{"compound": "ordered Ga0.5Al0.5Sb", "space_group": "No. 122", "method": "r2SCAN+rVV10", "mean linear thermal expansion at 300 K [ppm/K]": 5.5, "mean linear thermal expansion from 300 to 1000 K [ppm/K]": 6.0, "fully quasi harmonic thermal expansion at 300 K [ppm/K]": 5.6, "mean Gruneisen parameter at 300 K": 0.69, "thermal pressure at 300 K [MPa/K]": 0.92, "zero point swelling [% of volume]": 0.35}
{"compound": "Ge2MnTe4", "space_group": "No. 166", "method": "r2SCAN+rVV10", "highest phonon frequency [cm-1]": 216, "mean phonon frequency [cm-1]": 115, "Debye temperature of the mean phonon frequency [K]": 221, "widest phonon gap [cm-1]": 29, "zero point energy [meV/atom]": 21.4, "isochoric specific heat at 298 K [J/(g K)]": 0.238}
{"compound": "CaIr2Ge2", "space_group": "I4/mmm", "method": "r2SCAN", "compliances at 0 K (S11 + S12) [1/TPa]": 3.46, "compliances at 0 K (S13) [1/TPa]": -1.31, "compliances at 0 K (S33) [1/TPa]": 6.22}
{"compound": "defect chalcopyrite Al2Se4Zn", "method": "r2SCAN", "strongest infrared line [cm-1]": 324, "strongest infrared line's intensity [km/mol]": 591, "total infrared intensity [km/mol]": 2094, "highest polar longitudinal frequency [cm-1]": 399}